Computed values

ReHF₅···Al(CH₃)₂F product complex formed by gas-phase ligand exchange between ReF₆ and AlH(CH₃)₂, total electron spin 1/2 by ωB97X-D3(BJ) => distance between the Re and F atoms whose bond is broken in the reaction 2.08 Å, Mayer bond order (MBO) of the Re–F bond cleaved during the reaction 0.47, distance between the Al and H atoms whose bond is broken in the reaction 3.75 Å, Mayer bond order (MBO) of the Al–H bond cleaved during the reaction 0.00, distance between the Re and H atoms that become bonded in the reaction 1.61 Å, Mayer bond index of the Re-H bond that the reaction creates 0.94